Computed values

[DFT-LDA] cubic Au2HfMg (Fm-3m): theoretical band gap = 0.00 eV
[RS-DDH] trigonal AlScN2 (P3m1), (11-20) biaxial strain, ε = +1%: theoretical band gap = 4.46 eV